| Compound | Symmetry | Case | Theory | Remark | Result |
|---|---|---|---|---|---|
| PdK2S2 | Immm | neutral vacant Pd site | r2SCAN+rVV10 | - | vacancy-induced Δμ_tot 0.00 μB |
| Sn3Li4S8 | R-3m | - | DFT-r2SCAN | - | formation energy -0.93 eV atom⁻¹ |
| GaFe6B2 | Immm | - | DFT-r2SCAN | - | net magnetic moment μ 1.60 Bohr magnetons per atom |
| Sn2Li2Se3 | C2/m | - | the study of doping limits (r2SCAN+rVV10, against HSE06's band edges) | - | n-type Fermi-level pinning position below the conduction band edge 0.259 eV; p-type pinning level E_pin − E_VBM -0.44 eV |
| Bi4O7 | P-1 | - | DFT-r2SCAN | - | depth of the in-gap state of the self-trapped hole 0.98 eV; self-trapping energy E_ST of a hole 0.401 eV |
| AgPdSc2(110) | Fm-3m | - | DFT-r2SCAN | - | work function φ 3.60 eV |
| LiMgPdSn-type AlCoFeV | - | neutral vacant Co site | DFT-r2SCAN | - | vacancy-induced Δμ_tot 2.06 μB |
| VP2 | C2/m | - | DFT-r2SCAN | - | cell volume per atom 13.6 Å3/atom |
| thortveitite-type V2Zn2O7 | - | - | DFT-HSE06 | - | calculated min. direct gap 3.78 eV |
| Ge2As2Se5 | P-3m1 | Fe substituting for As | the study of a defect (r2SCAN+rVV10, against HSE06's band edges) | - | mid-gap defect formation energy in the most favourable chemical-potential limit -0.27 eV; defect formation energy at mid-gap on the lowest-energy site under the most favorable growth conditions -0.27 eV |
| Ti6ZnSb | Pm-3 | (312) surface | DFT-r2SCAN | - | surface energy per unit area 1.79 J m-2 |
| MnMo7S16 | Amm2 | - | r2SCAN+rVV10 | the magnetic order is undecided | net magnetic moment μ 0.04 Bohr magnetons per atom |